Calculations on an O atom (bonded to 2 In and 2 Zn; 2.60 Å from the defect) at an O vacancy holding one H (charge -1; as H on metal; the missing O was bonded to 1 In and 3 Zn; nearest metals In at 1.6 Å, Zn at 2.0 Å, Zn at 2.0 Å, Zn at 2.2 Å and Zn at 3.1 Å) in amorphous In-Ga-Zn oxide (In:Ga:Zn = 2:1:3) with LAK on r2SCAN geometries (remark: such values missed their lab check; a learned potential made the glass; it may ionize in a larger cell; metals trap two of the electrons, and in HSE06 such forms are almost never as stable as charge +1) yield a quadrupole coupling C_Q of ¹⁷O of 2.34 MHz.